DFT (r2SCAN) predicts that Hf6VSiC4 [P-6m2] has a net spin moment of 0.12 μ_B/atom.
DFT (LDA) predicts that Mn2HfTiO6 (manganese hafnium titanium oxide) [R3] ((0001)-plane biaxial strain: -1%) has a net spin moment of 0.00 μ_B/atom.